formula	space group	system	functional	remark	result
(110) Sr2PdAg surface	Fm-3m	10.6 Å film	PBEsol	-	E_surf 0.6 J/m2
(11-20) MgZnGa surface	P-6m2	6.5 Å film	r2SCAN	-	average distance from each atom to its closest neighbor 2.661 Å; slab thickness between the outermost nuclei 4.659 Å; shortest interatomic distance d_min 2.518 Å
Y4AuAg3	P4/mmm	neutral Y self-interstitial, 32-atom cell	PBEsol	-	density of states within about 0.4 eV of the Fermi energy 0.765 states/eV per atom
(110) Li4UO5 surface	I4/m	14.2 Å film	r2SCAN	-	E_surf 0.6 J/m2
Rb3NiO2	P4_2/mnm	substitutional Rh on the Ni site, 1 in 4	HSE06	doubtful: two programs disagree under PBEsol	net spin magnetisation per cell 5 μB; largest atomic spin magnetic moment 1.232 μB
Sc3NiZn2	C2/m	substitutional Pt on the Ni site, 1 in 4	r2SCAN	-	cell length a 4.659 Å; lattice parameter b 13.85 Å; unit-cell edge length c 3.278 Å; average bond length at the dopant site (8 nearest neighbors) 2.820 Å; relative change in volume per atom 1.014 %
TaNbSi	-	(110) film, about 9 Å thick ({112} on the underlying tetragonal axes), with W for the outermost Ta	PBEsol	-	density of states within about 0.2 eV of the Fermi energy 0.771 states/eV per atom
(010) ScPdAu4 surface	C2/m	8.6 Å film	HSE12s	-	calculated E_g 0.0 eV
(010) YHOSe surface	P2_1/m	13.8 Å film	r²SCAN+D3(BJ)	-	E_vac − E_CBM 2.2 eV
AgCuSbS4	Imma	neutral Sb-on-Cu antisite defect, 28-atom cell, from the pure elements	PBEsol	-	defect formation energy 0.1 eV
YWO4	Cmmm	-	PBEsol	-	density of states within about 0.2 eV of the Fermi energy 0.424 states/eV per atom; polycrystalline shear modulus in the Voigt-Reuss-Hill approximation 71.75 GPa; polycrystalline Young's modulus (Hill) 191.5 GPa; ν_VRH 0.335; longitudinal acoustic velocity (polycrystalline average) 6.307 km s⁻¹; transverse elastic wave velocity in the polycrystal 3.144 km s⁻¹
Pd8AgGa2	C2/m	-	PET-OMAD-S (machine-learned potential)	-	polycrystalline shear modulus in the Voigt-Reuss-Hill approximation 45.06 GPa; polycrystalline Young's modulus (Hill) 124.0 GPa; ν_VRH 0.376; longitudinal acoustic velocity (polycrystalline average) 4.466 km s⁻¹; transverse elastic wave velocity in the polycrystal 1.993 km s⁻¹; elastic Debye temperature θ_D 273.8 K
NbW3Se6Te2	P3m1	substitutional Bi on the Te site (site 1 of 2), 1 in 6	r²SCAN+rVV10	doubtful: the average over energy may be far from the value at the Fermi level itself, and can even change the other way	density of states within about 0.4 eV of the Fermi energy 0.399 states/eV per atom
(11-20) Th2N2Se surface	P-3m1	8.0 Å film	r²SCAN+SOC	-	ionization potential (IP) 4.0 eV
Ta5Nb2Ni6	R-3m	-	PET-OMat-S (machine-learned potential)	without LO-TO splitting	ω_max(Γ) 331 cm-1
CdHgZn3Te5	Cm	-	HSE06	-	volume per atom 31 A^3/atom